Computed values

MgNbPt2 (P4/mmm); LDA; calculated electronic band gap: 0.00 eV
C4F4S3 (P-1); HSE06+D3(BJ); calculated electronic band gap: 3.58 eV
YCo2Si2 (Fmmm), cell parameters taken from UCo2Si2; HSE06; calculated electronic band gap: 0.00 eV
Sb2Se (C2/m); OFR2; calculated electronic band gap: 0.00 eV
TiCu2Al (P63/mmc), +1.5% biaxial strain in the (0001) plane; HSE06; calculated electronic band gap: 0.00 eV
WMoSSe3 (P21/m), at 1 GPa; GW (G₀W₀@PBE); calculated electronic band gap: 1.16 eV
Ti2Si (I4/mcm); HSE06; calculated electronic band gap: 0.00 eV
ordered VS0.8Se1.2 (P3m1), cell parameters taken from Sn5S4Se6; PBEsol+DMFT; calculated electronic band gap: 0.00 eV
Sc2Rh4Ag2B (I4/mmm), cell parameters taken from Sc2Rh4Cu2B; PBEsol; calculated electronic band gap: 0.00 eV
ordered KTa0.75Nb0.25O3 (Im-3m), (111) biaxial strain, ε = -2%; HSE12; calculated electronic band gap: 3.75 eV
Gd2Ni8AlGe (Immm); r2SCAN; calculated electronic band gap: 0.00 eV
Fe5Ir4 (I4/mmm), +2.4% [110]/[001] shear strain; HSE06 (remark: not the ground state); calculated electronic band gap: 0.00 eV
Sc4C3 (I-43d), (001) biaxial strain, ε = +1%; HSE06; calculated electronic band gap: 1.05 eV
CoCu2Al4 (R-3m); r2SCAN; calculated electronic band gap: 0.00 eV
Ti4RuPd (P4/mmm); HSE06; calculated electronic band gap: 0.00 eV
PbGe3O8 (C2/m), [010] axis strained uniaxially by +1.6%; PBEsol; calculated electronic band gap: 0.19 eV
Sb2B3N5 (I-4m2), cell parameters taken from Al2B3N5; AM05; calculated electronic band gap: 0.00 eV
TiMoN2 (R-3m); MS2; calculated electronic band gap: 0.00 eV
ordered Ta0.5Nb0.5As0.5P0.5 (Cm), +1.5% [100]/[010] shear strain; PBEsol; calculated electronic band gap: 0.00 eV
Cd4Hf3SnO12 (P-1), +1.5% uniaxial strain along [001]; HSE06; calculated electronic band gap: 3.72 eV
ordered Mg0.25Zn0.5Hg0.25S0.25Te0.75 (Pm); M06-2X; calculated electronic band gap: 3.50 eV
C14H10 (P21); HSE06+D3(BJ); calculated electronic band gap: 3.65 eV
LaTaO4 (I41/a), at 20 GPa; HSE06; calculated electronic band gap: 6.06 eV
BeHg2ZnTe4 (P-4m2); MGGAC; calculated electronic band gap: 1.67 eV
CoIrNiSi6 (P3m1); PBEsol; calculated electronic band gap: 0.00 eV
Cu2HgHfS3Se (Cm); r2SCAN0; calculated electronic band gap: 2.33 eV
layered hexagonal MgMoN2, uniaxially strained by +1% along [11-20], zero transverse strain; TASK; calculated electronic band gap: 0.80 eV
ordered Cd0.75Hg0.25Se (Pmm2); HSE06; calculated electronic band gap: 1.03 eV
ordered Hf0.75Zr0.25S0.75Se1.25 (Cm); HSE06+D3(BJ); calculated electronic band gap: 1.23 eV
Sr2MgO2I2 (C2/m), (001) biaxial strain, ε = +1%; HSE06; calculated electronic band gap: 4.52 eV
Ca3TaO6 (C2/m), (100) biaxial strain, ε = +1.5%; r2SCAN; calculated electronic band gap: 0.00 eV
HgGaCl4 (P-1), +2.4% uniaxial strain along [100]; HSE06+D3; calculated electronic band gap: 3.96 eV